{"compound": "Pb", "space_group": "Fm-3m", "method": "LAK", "bulk modulus K [GPa]": 32, "observed": "bulk modulus = 43 GPa (300 K)"}
{"compound": "Hf4AuGeC2", "space_group": "P-6m2", "method": "DFT-PBEsol", "bulk modulus K [GPa]": 170}